Calculated properties

Formula	Symmetry	System	Functional	Result
Sc4ZrO4	I4/m	-	OFR2	DOS within ~0.2 eV of EF 0.449 states/eV per atom
LaAu2Ge2	I4/mmm	-	HSEsol	DOS within ~0.2 eV of EF 0.205 states/eV per atom
Sn2PbSi	P-6m2	-1% uniaxial deformation along [0001]	r2SCAN+SOC	DOS within ~0.2 eV of EF 0.148 states/eV per atom; strain energy per atom 0.675 meV/atom; uniaxial stress (tension positive) -0.805 GPa
NbWMo	P3m1	-	DFT (LDA)	DOS within ~0.2 eV of EF 0.491 states/eV per atom; average electron speed at the Fermi level 7.878 10⁵ m/s
TaSn	P6/mmm	-	WC	DOS within ~0.2 eV of EF 0.596 states/eV per atom
AuCu4	I4/m	-	SCAN+rVV10	DOS within ~0.2 eV of EF 0.285 states/eV per atom
Ti2RhNi	P4/mmm	at the lattice parameters of Sc2RhNi	DFT-PBEsol	DOS within ~0.2 eV of EF 1.545 states/eV per atom; average electron speed at the Fermi level 2.480 10⁵ m/s
Ti3S2Se4	P3m1	+1% (0001) biaxial strain	DFT (LDA)	DOS within ~0.2 eV of EF 0.322 states/eV per atom; strain energy per atom 1.780 meV/atom; average in-plane normal stress (+ tensile, − compressive) 1.548 GPa
Sc2SbS	P-6m2	-	AM05+SOC	DOS within ~0.2 eV of EF 0.519 states/eV per atom; average electron speed at the Fermi level 3.818 10⁵ m/s
Ca2Rh3As	R-3m	-0.5% (0001) biaxial strain	TPSS	DOS within ~0.2 eV of EF 0.519 states/eV per atom
PtNiSe4	C2/m	-	SCAN+rVV10	DOS within ~0.2 eV of EF 0.357 states/eV per atom
MoTaC2	P3m1	-	MS1	DOS within ~0.2 eV of EF 0.440 states/eV per atom